Calculated properties

Crystal; Space group; Theory; Remark; Highest zone-center phonon [cm-1]
HfV3S3Se5; P3m1; rVV10; without LO-TO splitting; 330